First-principles data

| Crystal | Case | Method | Remark | Result |
|---|---|---|---|---|
| Hf(NMe2)4 adsorbed on fluorinated rutile SnO2(110), with 4.7 terminal F and 4.7 bridging F per nm² | coverage 0.78 per nm², intact | r2SCAN+rVV10 | a lower structure may have been missed; at best metastable, as a reacted form is lower in r2SCAN+rVV10 | net Bader charge of the adsorbate 1.74 e; E_vac(after adsorption) − E_vac(before adsorption) -4.15 eV; adsorbate spin magnetic moment from Hirshfeld partitioning (absolute value) 1.99 Bohr magnetons |
| Co(CO)3(NO)* on Al/Co-terminated CoAl(110) precovered with 2.2 CH3CH(CH2)CH3/nm² | 0.91 nm² cell | rev-vdW-DF2 | an adsorbed state may be short-lived; it may split as it lands | net Bader charge of the adsorbate -1.84 e; work-function difference between the surface with and without the adsorbate 0.59 eV; highest adsorbate normal-mode frequency (harmonic approximation) 1991 1/cm |
| CH3CHI on Cl/Mo(110) at an Cl precoverage of 8.9 atoms/nm² | 1.12 nm² cell | rev-vdW-DF2 | the layer rearranges into a higher form than its reference, and a lower one may exist | net Bader charge of the adsorbate -0.41 e; work-function difference between the surface with and without the adsorbate 0.13 eV; highest adsorbate normal-mode frequency (harmonic approximation) 3039 1/cm |
| Ta(CH3)3Cl2 adsorbed on Si-terminated TaSi2(10-12) precovered with 13.8 H per nm² | 1.53 nm² cell | rev-vdW-DF2 | - | net Bader charge of the adsorbate -0.03 e; work-function difference between the surface with and without the adsorbate -0.02 eV; highest adsorbate normal-mode frequency (harmonic approximation) 3034 1/cm |
| CH3CH2OH/Ru(0001) precovered with hfac at a density of 1.3 nm⁻² | 1.59 nm² cell, hfac: hexafluoroacetylacetonate | rev-vdW-DF2 | - | net Bader charge of the adsorbate 0.11 e; work-function difference between the surface with and without the adsorbate -0.33 eV; highest adsorbate normal-mode frequency (harmonic approximation) 3080 1/cm |